We ran HSE06 on diffusion of the interstitial H along the Σ19 (331)[1-10] symmetric tilt grain boundary in diamond-cubic Si (with charge 0) (remark: not checked against measurements) and found that its E_seg vs. the same defect in bulk Si (negative = bound) is -0.46 eV.